Calculated properties

Calculations on a Zn atom (bonded to 4 O; 3.89 Å from the defect) at interstitial H (charge -1; as H on metal; nearest metals Zn at 1.6 Å, Zn at 1.7 Å, In at 3.0 Å, Zn at 3.0 Å and In at 3.1 Å) in amorphous ternary oxide containing indium and zinc in a mole ratio of 1 to 3 with r²SCAN (remark: such values missed their lab check; a learned potential made the glass; the structure isn't a minimum in HSE06; usually not the lowest form at this charge) yield a ⁶⁷Zn quadrupole coupling C_Q (eQV_zz/h) of -17.5 MHz and an electric field gradient asymmetry parameter of 0.56.

With LAK on r²SCAN geometries, we obtain for a Zn atom (bonded to 4 O; 2.54 Å from the defect) at interstitial H (charge +1; as a hydroxyl; nearest metals Ga at 2.4 Å, Zn at 2.5 Å, Ga at 3.2 Å, Ga at 3.3 Å and In at 3.4 Å) in InGaZnO₄ (amorphous, quench rate = 270 K/ps) (remark: such values missed their lab check; a learned potential made the glass) a ⁶⁷Zn quadrupole coupling C_Q (eQV_zz/h) of -23.3 MHz.

Calculations on a Zn atom (bonded to 4 O; 3.78 Å from the defect) at interstitial H (charge -1; as H on metal; nearest metals Zn at 1.7 Å, Zn at 1.8 Å, Ga at 3.0 Å, Ga at 3.1 Å and Ga at 3.1 Å) in amorphous ternary oxide containing gallium and zinc in a mole ratio of 1 to 1 with r²SCAN (remark: such values missed their lab check; a learned potential made the glass; usually not the lowest form at this charge) yield a ⁶⁷Zn quadrupole coupling C_Q (eQV_zz/h) of 33.9 MHz and an electric field gradient asymmetry parameter of 0.70.

With LAK on r²SCAN geometries, we obtain for a Zn atom (bonded to 4 O; 3.21 Å from the defect) at an O vacancy (charge +2; the missing O was bonded to 4 Zn; nearest metals Zn at 2.1 Å, Zn at 2.4 Å, Zn at 2.5 Å, Zn at 3.1 Å and Zn at 3.2 Å) in amorphous ternary oxide containing indium and zinc in a mole ratio of 1 to 5 (remark: such values missed their lab check; a learned potential made the glass; includes a lasting rearrangement of the glass) a ⁶⁷Zn quadrupole coupling C_Q (eQV_zz/h) of 24.7 MHz.

With r²SCAN, we obtain for a Zn atom (bonded to 5 O; 3.65 Å from the defect) at an O vacancy with one H 2.0 Å away (charge -1; as H on metal; the missing O was bonded to 1 In, 1 Ga and 1 Zn; the metals nearest to the vacant site are Zn at 1.6 Å, Ga at 1.7 Å, In at 2.3 Å, Zn at 3.4 Å and In at 3.4 Å) in amorphous In-Ga-Zn oxide (In:Ga:Zn = 5:1:6) (remark: such values missed their lab check; a learned potential made the glass; it may ionize in a larger cell; metals trap two of the electrons, and in HSE06 such forms are almost never as stable as charge +1) a ⁶⁷Zn quadrupole coupling C_Q (eQV_zz/h) of -14.6 MHz and an electric field gradient asymmetry parameter of 0.80.

Calculations on a Zn atom (bonded to 4 O at 1.93 to 2.08 Å) in amorphous InGaZnO_x (In/Ga/Zn molar ratio 3/1/1) (melt-quench model no. 7, without defects) with HSE06 on r²SCAN geometries (remark: such values missed their lab check; a learned potential made the glass; the sign means little, as η is near 1) yield a ⁶⁷Zn quadrupole coupling C_Q (eQV_zz/h) of -13.9 MHz.

Calculations on a Zn atom (bonded to 4 O; 3.57 Å from the defect) at an O vacancy holding one H (charge +1; as H on metal; the missing O was bonded to 3 Ga; nearest metals Ga at 1.8 Å, Ga at 1.9 Å, Ga at 2.5 Å, Zn at 3.4 Å and Zn at 3.6 Å) in amorphous ternary oxide containing gallium and zinc in a mole ratio of 1 to 2 with r²SCAN (remark: such values missed their lab check; a learned potential made the glass; includes a lasting rearrangement of the glass) yield a ⁶⁷Zn quadrupole coupling C_Q (eQV_zz/h) of 26.1 MHz and an electric field gradient asymmetry parameter of 0.44.

Calculations on a Zn atom (bonded to 4 O at 1.86 to 2.22 Å) in amorphous Ga-Zn oxide (Ga:Zn = 1:5) (defect-free, quenched sample 5) with HSE06 on r²SCAN geometries (remark: such values missed their lab check; a learned potential made the glass) yield a ⁶⁷Zn quadrupole coupling C_Q (eQV_zz/h) of -42.4 MHz.

With LAK on r²SCAN geometries, we obtain for a Zn atom (bonded to 4 O; 2.02 Å from the defect) at an O vacancy holding one H (charge +1; as H on metal; the missing O was bonded to 1 Ga and 3 Zn; nearest metals Ga at 1.7 Å, Zn at 2.0 Å, Zn at 2.1 Å, Zn at 2.6 Å and Zn at 3.4 Å) in amorphous InGaZnO_x (In/Ga/Zn molar ratio 1/3/6) (remark: such values missed their lab check; a learned potential made the glass) a ⁶⁷Zn quadrupole coupling C_Q (eQV_zz/h) of 34.0 MHz.

With HSE06 on r²SCAN geometries, we obtain for a Zn atom (bonded to 4 O; to 5 O without the defect; 2.20 Å from the defect) at interstitial H (charge -1; as a hydroxyl; nearest metals Zn at 2.2 Å, Zn at 2.2 Å, Zn at 2.6 Å, In at 2.7 Å and In at 2.9 Å) in amorphous In-Zn oxide (In:Zn = 1:2) (remark: such values missed their lab check; a learned potential made the glass; it may ionize in a larger cell; metals trap two of the electrons, and in HSE06 such forms are almost never as stable as charge +1; the sign means little, as η is near 1) a ⁶⁷Zn quadrupole coupling C_Q (eQV_zz/h) of 21.2 MHz.

With HSE06 on r²SCAN geometries, we obtain for a Zn atom (bonded to 4 O at 1.94 to 2.04 Å) in amorphous InGaZnO_x (In/Ga/Zn molar ratio 3/2/1) (melt-quench model no. 6, without defects) (remark: such values missed their lab check; a learned potential made the glass) a ⁶⁷Zn quadrupole coupling C_Q (eQV_zz/h) of -9.7 MHz.

With r²SCAN, we obtain for a Zn atom (bonded to 4 O; 3.66 Å from the defect) at an O vacancy (charge +2; the missing O was bonded to 2 In and 1 Ga; nearest metals In at 1.7 Å, Ga at 2.1 Å, In at 2.5 Å, Ga at 2.8 Å and Zn at 3.0 Å) in amorphous In-Ga-Zn oxide (In:Ga:Zn = 2:3:1) (remark: such values missed their lab check; a learned potential made the glass; includes a lasting rearrangement of the glass) a ⁶⁷Zn quadrupole coupling C_Q (eQV_zz/h) of 7.8 MHz and an electric field gradient asymmetry parameter of 0.72.